Calculated properties

orthorhombic LuHf2Ir3Co3In3 in Imm2, orthorhombic / r2SCAN (remark: not the ground state) / DOS near EF (about ±0.4 eV): 0.403 states/eV per atom / spin polarization P close to the Fermi level: 22.26 % / maximum zone-centre vibrational frequency of the computational cell: 202.6 cm⁻¹ / largest local magnetic moment (spin contribution): 1.324 μB / E_mix (ref. LuIrCoIn and HfIrCoIn, both F-43m): -25.33 meV/atom